First-principles data

With r²SCAN on r²SCAN+rVV10 geometries, we obtain for intact adsorbed AlMe2(OiPr) on clean CoSi2(111) surface with Si–Co–Si trilayer termination (coverage = 0.91/nm2) (remark: at best metastable, as a reacted form is lower) a work function after adsorption of 4.67 eV. Calculations on an In atom (bonded to 6 O; 2.70 Å from the defect) at interstitial H (charge +1; as a hydroxyl; nearest metals Ga at 2.4 Å, In at 2.7 Å, Ga at 3.0 Å, Ga at 3.0 Å and In at 3.1 Å) in amorphous In-Ga oxide (In:Ga = 1:1) with LAK on r²SCAN geometries (remark: such values missed their lab check, which had only other elements; a learned potential made the glass) yield a ¹¹⁵In C_Q of -207 MHz. With ωB97M-V//r²SCAN+rVV10, we obtain for AlMe2Cl adsorbed on bare tetragonal SrTiO3(001), TiO2-ended (coverage 0.83 per nm², intact) (remark: not checked against measurements; partly dissociated, with a bond stretched by over 18%; the real surface's reconstruction is left out; counts from the monomer, though the vapour can be largely dimers; at best metastable, as a reacted form is lower in r2SCAN+rVV10) an adsorption energy, negative when adsorption is favourable of -2.93 eV. Calculations on substitutional Co on the C site (Co_C) in 3C-SiC in F-43m (defect charge +1, off-center Co resembling an interstitial next to a vacancy, scattering by free carriers excluded, 1e20 defects per cm³) with HSE06 (partly with r²SCAN force constants) + T-matrix and Boltzmann transport (remark: the same calculation in r2SCAN missed its lab check on dopants that give free carriers; the defect's scattering is probably a little low; may not be converged in the phonon mesh; from a small supercell, whose images affect the defect strongly; rough, as a distortion around the defect is nearly unstable) yield a lattice thermal conductivity (T = 300 K, boundary mean free path Λ_b = 20 nm) of 27.4 W/(m K), a lattice thermal conductivity (T = 300 K, boundary mean free path Λ_b = 100 nm) of 53.6 W/(m K) and a lattice thermal conductivity (T = 300 K, boundary mean free path Λ_b = 1000 nm) of 81.3 W/(m K).